Crystal, Symmetry, Method, G_VRH [GPa], VRH Young's modulus [GPa], c11 [GPa], c12 [GPa], c13 [GPa], c33 [GPa]
InGa5P4As2, #156, PET-OMat-S (machine-learned potential), 39.33, 98.17, 121.0, 37.04, 32.39, 139.2